## PbSi4C5 [I-4m2]
DFT (r2SCAN) results
formation energy per atom: 0.1 eV atom⁻¹

## MgCd2S3 [Imm2]
SCAN results
directionally averaged hole effective mass (harmonic mean): 0.508 m0

## MoSSe [P63mc], +1.6% biaxial strain in the (0001) plane
GFN1-xTB (tight binding) results
remark: doubtful: it relaxed to a cell whose proportions differ from the given one's by over 8%
strain energy per atom: 5.035 meV per atom
average in-plane stress (tensile positive): 2.574 GPa

## face-centered cubic rhodium
PET-OMAD-S (machine-learned potential) results
bulk modulus B_0: 275 GPa
measured: bulk modulus = 266.5 GPa (300 K)

## InGaS2 [P4/mmm, #123]
SCAN results
electronic density of states near the Fermi level (within about 0.2 eV): 0.334 states/eV per atom

## CdHgBr4 [P-4m2, #115], under biaxial strain of +1.5% in the (001) plane, other dimensions fixed
PET-MAD-S 1.6+D3(BJ) (machine-learned potential) results
strain energy per atom: 1.779 meV per atom
average in-plane stress (tensile positive): 0.559 GPa

## Pb2SiC [Pmm2, #25]
DFT (LDA) results
calculated VBM–CBM gap: 0.0 eV

## Ge2Al2Te5 [P-3m1, #164], -1.2% equibiaxial strain in (0001)
rev-vdW-DF2 results
mean atomic volume: 27 A^3/atom